With ωB97M-V//PBE0-D3(BJ), we obtain for the gas-phase reaction NbO(OMe)3 → NbO(OMe)2 + OMe (remark: not checked against measurements) a bond dissociation enthalpy at 298 K of 440.5 kJ/mol, a Gibbs energy of reaction at 298 K and 1 bar of 386 kJ/mol, a Gibbs energy of reaction at 500 K and 1 bar of 347 kJ/mol and a Gibbs energy of reaction at 700 K and 1 bar of 309 kJ/mol. Calculations on the gas-phase reaction AlMe3(thf) → AlMe3 + THF (thf: tetrahydrofuran) with PBE0-D3(BJ) (remark: this method missed its lab check) yield a bond dissociation enthalpy at 298 K of 90.2 kJ/mol and a reaction entropy at 298 K and 1 bar of 169 J/(mol K).